DFT results

[DFT-PBEsol] Cd₂GeSiN₄ (I4̄, No. 82): static permittivity = 11.7
[MACE-MPA-0 (machine-learned potential)] Ti₃C (Immm, No. 71): volume = 14.2 Å³/atom
[DFT-HSE06] Ba₂RuRhGe₂ (P4̄m2, No. 115), [100] axis strained uniaxially by +1% (remark: without LO-TO splitting): top optical phonon = 268 cm-1
[DFT-r2SCAN] HgPbZn₃S₃Te₂ (Cm, No. 8), in the unit cell of CdHgZn₃S₃Te₂ (remark: without LO-TO splitting): top optical phonon = 341 cm-1
[vdW-DF3-opt2] PbSc₂HfO₆ (R3, No. 146): hole mass (harmonic mean over directions) = 8.293 m_e
[DFT-PBEsol] Sc2NbVO7 (Cm): bulk modulus = 128 GPa
[HSE06+D3(BJ)] MoSTe (Cm, No. 8), [010] axis strained uniaxially by -1.5%: volume = 19.9 Å³/atom
[r²SCAN+D3(BJ)-ATM] Li2AcBS4 (I-42m): mean electron mass = 0.44 m_e
[DFT-r2SCAN] TiPtHg (P4/nmm), +3.6% shear strain between [100] and [001]: density of states within about 0.2 eV of the Fermi level = 0.779 states/eV per atom, energy relative to the unstrained cell = 2.182 meV/atom, shear stress = 1.162 GPa
[DFT (LDA)] HfAu₂Zn (P4/mmm, No. 123): density of states within about 0.2 eV of the Fermi level = 0.601 states/eV per atom, mean Fermi velocity = 6.181 10⁵ m/s
[DFT-PBEsol] Ti₂MnB₂ (Cmmm, No. 65): bulk modulus = 237 GPa
[DFT-r2SCAN] ordered Hg₀.₅Zn₀.₅Se (P4̄m2, No. 115), under 6 GPa pressure: theoretical smallest direct gap = 0.563 eV
[r²SCAN+D3(BJ)-ATM] InGaB2N4 (Amm2), +1.2% uniaxial strain along [010]: energy relative to the unstrained cell = 1.299 meV/atom, uniaxial stress, positive in tension = 3.694 GPa
[r²SCAN+rVV10] MoTe₃S₈ (R3̄m, No. 166): energy of formation = -0.17 eV/atom
[DFT-HSE06] Nb3W (Pm-3n): energy of formation = 0.08 eV/atom
[DFT-PBEsol] Ca₅Mg₃Si₄ (P4̄3m, No. 215) (remark: doubtful): mean electronic relative permittivity = 13.29, mean lattice thermal conductivity at 300 K = 3.827 W/(m K), mean lattice thermal conductivity at 300 K with a single isotope of each element = 3.869 W/(m K), long-wavelength refractive index (mean over directions) = 3.645